interstitial H near the interface of amorphous HfO2 on amorphous InGaZnO4, 1.7 Å into the amorphous HfO2 from interface 1, bonded to 1 O at charge +1, bonded to 1 O at charge -1
functional: TASK
remark: one site in one model; one charge is only metastable; the H stays a proton, with its electrons on the stack's own atoms; the same calculation in HSE06 missed its lab check
transition level above valence band of amorphous InGaZnO4 (+1/-1): 2.78 eV

hydrogenated amorphous silicon carbide (SiC:H) with 42% H (modelled as Si40C44H60), reaction Si-Si + H2O → Si-OH + H-Si of one molecule with one Si-Si bond, at the bond with the lowest transition state found
functional: rev-vdW-DF2 on r2SCAN+rVV10 geometries
remark: barely checked against measurements; the glass is a bond-switching model; probably about 0.2 eV too low, to judge by coupled cluster on molecules
activation barrier (from the molecule's lowest state beside the bond): 1.69 eV

InGaZnO4 with an amorphous structure, Zn atom (with a share of the trapped electrons; neighbours O at 1.94, 2.14 and 2.19 Å; nearest metal In at 2.58 Å; 3.68 Å from the defect) at interstitial H (charge -1; as a hydroxyl; nearest metals Ga at 2.5 Å, Ga at 2.5 Å, Zn at 2.6 Å, Zn at 3.0 Å and In at 3.3 Å)
functional: HSE06 ΔSCF on r2SCAN geometries
remark: not checked against measurements; a learned potential made the glass; it may ionize in a larger cell; metals trap two of the electrons, and in HSE06 such forms are almost never as stable as charge +1; includes a lasting rearrangement of the glass; without the cell's charged background, about 0.2 eV higher per unit of positive charge
core-level Zn 2p binding-energy shift (relative to its element's mean in the defect-free film): -0.53 eV

CH3 on the Si-terminated (111) surface of NiSi2
functional: detailed balance with unit sticking on r2SCAN+rVV10//rev-vdW-DF2
remark: the same calculation in rev-vdW-DF2 missed its lab check on binding energies
log10 of the desorption rate constant in s⁻¹ (200 °C): -11.2
log10 of the desorption rate constant in s⁻¹ (300 °C): -6.4
log10 of the desorption rate constant in s⁻¹ (400 °C): -3.1

gaseous PdOCl, name: chlorooxopalladium
functional: r2SCAN-D4//ωB97X-D3(BJ)
remark: not checked against measurements
vertical ionization energy: 10.63 eV
adiabatic ionization energy: 10.67 eV
vertical electron affinity: 3.09 eV
adiabatic electron affinity: 3.15 eV
anion vertical detachment energy: 3.22 eV

the reaction CH3CH2C(O)CHCCHC* → CH3CHC(O)CHCCHC* + H* on Ru(0001)
functional: RPBE//rev-vdW-DF2
activation barrier from the adsorbed reactant: 0.53 eV

a free-standing (010) film of 5 cation layers cut from non-polar orthorhombic (Pbcn) Hf0.5Zr0.5O2, indexed on a 4.9 × 5.7 × 5.2 Å cell, Hf and Zr in alternate planes, bare
functional: r2SCAN+rVV10
remark: this method missed its lab check
change from the bulk in the spacing between cation layers 1 and 2 (counted from the face with the higher vacuum level): -1.8 %
change from the bulk in the spacing between cation layers 2 and 3 (counted from the face with the higher vacuum level): -0.5 %
change from the bulk in the spacing between cation layers 3 and 4 (counted from the face with the higher vacuum level): -0.5 %
change from the bulk in the spacing between cation layers 4 and 5 (counted from the face with the higher vacuum level): -2.6 %

CaRh2Si2 (space group I4/mmm), r2SCAN structure
functional: r2SCAN + Boltzmann transport with a constant mean free path
remark: not checked against measurements
transverse orbital magnetoresistance Δρ/ρ (averaged over three axes, with field times mean free path at 100 T nm): 0.57 %
transverse orbital magnetoresistance Δρ/ρ (averaged over three axes, with field times mean free path at 1000 T nm): 16 %
longitudinal orbital magnetoresistance Δρ/ρ (averaged over three axes, with field times mean free path at 100 T nm): 0.16 %
longitudinal orbital magnetoresistance Δρ/ρ (averaged over three axes, with field times mean free path at 1000 T nm): 7.8 %

gas-phase reaction CH3NCHC(CH2)OH → CH2NCHC(CH2)OH + H
functional: a collision-limit estimate on ωB97M-V//PBE0-D3(BJ) with Lindemann falloff
remark: not checked against measurements
log10 of an upper bound on the rate constant in s⁻¹ (300 °C, in 100 Pa of N2): -15.3

vanadium disilicide(20-21) (space group P6222), outer planes as cut: VSi2/V/Si2/Si at depths of 0.0/0.6/0.7/1.2 Å
functional: rev-vdW-DF2
remark: not checked against measurements
work function: 4.64 eV
observed: VSi2 (P6222): work function = 3.2 eV (298 K)

moly disilicide (space group I4/mmm), Fe atom occupying a Mo lattice site (FeMo)
functional: RPBE
remark: not checked against measurements
formation energy relative to that of Fe's most stable site (extreme Mo-rich limit, where a native defect costs no energy): 2.88 eV
formation energy relative to that of Fe's most stable site (extreme Si-rich limit, where a native defect costs no energy): 0.00 eV
formation energy relative to that of Fe's most stable site (chemical potentials midway between their two extremes): 0.00 eV

alpha-quartz silicon(IV) oxide, N in an interstitial position (N_i), charge -1, C1 symmetry
functional: RPBE at r2SCAN's lattice
bond length N-O (at the defect): 1.462 Å

single Au adatom on freestanding single-layer h-BN with an N-centred tetravacancy (central N and its three neighbours removed)
functional: rev-vdW-DF2 on r2SCAN+rVV10 geometries
remark: the same calculation in r2SCAN+rVV10 missed its lab check
binding energy (at its deepest site, against the free atom, positive if bound): 3.86 eV
energy relative to an adatom on the pristine sheet (at its deepest site): -3.49 eV

isolated neutral Fe–Bi atom pair, lowest electronic state found, relative to the separate atoms
functional: scalar-relativistic Hartree-Fock
remark: not checked against measurements; lacks spin-orbit coupling, which matters here
interaction energy (1 Å apart): 205.7 eV
interaction energy (1.1 Å apart): 136.8 eV
interaction energy (1.2 Å apart): 91.62 eV
interaction energy (1.3 Å apart): 61.09 eV
interaction energy (1.4 Å apart): 41.27 eV
interaction energy (1.5 Å apart): 28.28 eV

a Si dangling bond (backed by three Si) near the interface of HfO2 on Si(001), 0.7 Å into the Si from interface 2, the lower (001) face of Si against HfO2, total charge 0, reaction: Si• + H2 → Si-H + H
functional: r2SCAN + harmonic transition-state theory
remark: one path at one site in one model; the released atom ends up bonded, not free; only H's modes are counted; no tunnelling; the same calculation in HSE06 missed its lab check
kinetic isotope effect on the forward rate, hydrogen over deuterium (at 125 °C): 3.7
kinetic isotope effect on the forward rate, hydrogen over deuterium (at 400 °C): 2.6
kinetic isotope effect on the reverse rate, hydrogen over deuterium (at 125 °C): 2.7
kinetic isotope effect on the reverse rate, hydrogen over deuterium (at 400 °C): 1.9

ligand-exchange equilibrium [VO(O2)2(H2O)]⁻ + H2O2 ⇌ [VO(H2O2)(O2)2]⁻ + H2O in water, ligand, in any protonation state: peroxide
functional: ωB97M-V/SMD//B3LYP-D4 with no outer waters
remark: not checked against measurements, and ωB97M-V/SMD's mean absolute error on binding constants is 8.1 log units
log10 of the equilibrium constant at 25 °C: -3.9
standard Gibbs energy of reaction at 25 °C: 22.5 kJ/mol